DFT results

Calculations on TlGeI3 (R-3, No. 148) with HISS yield a C44 of 4.14 GPa.
With HSE06, we obtain for CdZn2Se3 (P3m1, No. 156) (at p = 4.5 GPa) a calculated bandgap of 1.98 eV.
Calculations on FrRuCl6 (R-3, No. 148) with HSE06 (remark: not the ground state; doubtful) yield a harmonic mean of the directional hole effective masses of 4.947 m₀.
Calculations on Ir2Pt (Immm, No. 71) with AM05 yield an electronic density of states near the Fermi level (within about 0.2 eV) of 1.201 states/eV per atom and a ⟨v_F⟩ of 4.750 10⁵ m/s.
With r²SCAN, we obtain for RbBeCl3 (Cmc21, No. 36) (under uniaxial strain of +2.4% in the [001] direction) an energy relative to the unstrained structure of 1.628 meV/atom and a uniaxial normal stress (compression negative) of 0.789 GPa.
With N12, we obtain for TaVIr2O8 (Immm, No. 71) (-1% (001) biaxial strain) a magnetic moment per atom of 0.00 Bohr magnetons per atom.
With AM05, we obtain for Fr2LuAgI3Br3 (Fmm2, No. 42) a harmonic mean of the directional hole effective masses of 0.571 m₀.
Calculations on SrPbP (P4/nmm, No. 129) (at p = 1.5 GPa) with r²SCAN yield a ΔV/V of -3.284 %.
Calculations on LiCd2GaO4 (I-42m, No. 121) with MACE-MPA-0 (machine-learned potential) yield a G_H of 28.54 GPa, a Young's modulus (Voigt–Reuss–Hill average) of 76.34 GPa, a C11 of 96.86 GPa, a C12 of 59.82 GPa, a C13 of 72.20 GPa and a C33 of 108.3 GPa.
Calculations on Al4P3As (Pmm2, No. 25) with PBEsol (remark: doubtful) yield a harmonic mean of the directional hole effective masses of 0.332 m₀.
With HSE06, we obtain for Ge2Sn4SiC (Amm2, No. 38) (under uniaxial strain of -0.8% in the [100] direction) an electronic density of states near the Fermi level (within about 0.2 eV) of 0.084 states/eV per atom, an energy relative to the unstrained structure of 0.338 meV/atom and a uniaxial normal stress (compression negative) of -0.667 GPa.
Calculations on ThNF (R-3m, No. 166) with r²SCAN (remark: without LO-TO splitting) yield a highest-frequency Γ mode without LO–TO splitting of 560 cm⁻¹.